Q: What does MEAM (force field) give for Fe₂Ni in Immm, No. 71 (biaxially strained by +1% in the (010) plane) (remark: doubtful: it relaxed to a cell whose proportions differ from the given one's by over 8%)?
A: The energy relative to the unstrained cell is 1.641 meV/atom and the mean in-plane stress, positive in tension is 2.169 GPa.